First-principles data

At the OFR2 level, Al₄InP₂As₃ (Imm2) (using the InGa₄P₂As₃ cell parameters) shows a theoretical band gap of 1.11 eV.
According to HSE, HfCu₂Te₃ (C2/m) has a theoretical smallest direct gap of 0.915 eV.
At the HSE level, 36H-carborundum (P3m1) (applied [0001]–[112̄0] shear of +4.5%) shows a theoretical band gap of 2.42 eV. Experimentally, unstrained SiC (α (mainly 6H), P63mc) has a band gap of 2.86 eV (298 K).
At the GGA-PBEsol level, YGdP₂ (R3̄m) shows a net moment of 1.74 μB/atom.
According to r²SCAN, CsTaBr6 (C2/m) has a theoretical band gap of 2.23 eV.
According to CHGNet 0.3.0 (machine-learned potential), Tl3SeO4F (I4/mcm) (+2.4% uniaxial strain along [001], other dimensions held) has an energy relative to the unstrained cell of 1.302 meV/atom and a uniaxial stress, positive in tension of 0.922 GPa.
At the GGA-PBEsol level, AlPt₇ (Fm3̄m) shows a bulk modulus of 270 GPa.
According to HSE12s, C₁₀H₇N₃ (P1̄) (biaxial ε∥ = +2.4%, (010) plane) has a theoretical band gap of 3.14 eV.
According to r2SCAN+D3(BJ), AlTe (C2/m) has a hole mass (harmonic mean over directions) of 0.541 m_e.
According to SevenNet-0+D3(BJ) (machine-learned potential), C₈H₂Cl₄O₄ (C2/m) has an energy of formation of -0.54 eV/atom.
According to r²SCAN, ZnAg₃KC₆N₆ (P312) (using the KAg₃CdC₆N₆ cell parameters) (remark: doubtful: it relaxed to a cell whose proportions differ from the given one's by over 8%) has a mean electron mass of 0.65 m_e.
At the r²SCAN level, InPd₂Hf (P4/mmm) (uniaxial [100] strain of +1.5%, laterally clamped) shows a lowest optical phonon at the zone centre (negative if imaginary) of 79.01 cm⁻¹.
According to MACE-MPA-0 (machine-learned potential), Zn₂Fe (Pnma) has a lowest optical phonon at the zone centre (negative if imaginary) of 76.75 cm⁻¹.
At the LDA level, Hg₃Pb₂Te₅ (I4̄m2) shows a theoretical smallest direct gap of 0.644 eV.
According to HSE, InCsSe (P4/nmm) has an energy of formation of -0.64 eV/atom.
At the GGA-PBEsol level, NiCo (Pmma) (20 GPa) shows a net moment of 1.15 μB/atom. In experiments on Co0.5Ni0.5 (alloy, fcc, Fm-3m) at ambient pressure, the saturation moment per atom is 1.173 μB (298 K).